First-principles data

With r²SCAN+rVV10, we obtain for a V_Ge^0 center in Bi1 Ge1 Te3 in R-3 a total magnetic moment difference (cell with one vacancy minus perfect cell) of 0.00 μ_B.